amorphous Si3N4 with 4.3 NH2 and 4.3 NH per nm² versus amorphous SiO2 with 4.1 OH per nm², initial uptake of dicarbonyl(methylcyclopentadienyl)(nitrosyl)molybdenum with no inhibitor, precursor at 10 Pa
functional: transition-state theory on HSE06-D3(BJ)//r2SCAN+rVV10 (no better than guessing on published processes)
remark: r2SCAN+rVV10 missed its lab check on sticking probabilities; first steps on ideal surfaces, not a film's selectivity; one patch of a glass that a learned potential made; the slab has a lower form; this approach missed its lab check on selectivity
log10 of the ratio of the uptake rate on Si<sub>3</sub>N<sub>4</sub> to that on SiO<sub>2</sub> at 150 °C: 2.6
log10 of the ratio of the uptake rate on Si<sub>3</sub>N<sub>4</sub> to that on SiO<sub>2</sub> at 250 °C: 2.0
log10 of the ratio of the uptake rate on Si<sub>3</sub>N<sub>4</sub> to that on SiO<sub>2</sub> at 350 °C: 1.6